First-principles data

SiH3 adsorbed on Sc/Si-terminated ScSi(010) (axes c < a < b); rev-vdW-DF2 (remark: this method missed its lab check); formation energy relative to SiH4(g) and H2(g): -0.97 eV
BHCl on the (110) surface of tungsten; RPBE//rev-vdW-DF2 (remark: the same calculation in rev-vdW-DF2 missed its lab check); formation energy taking BH3(g), HCl(g) and H2(g) as reference states: -2.52 eV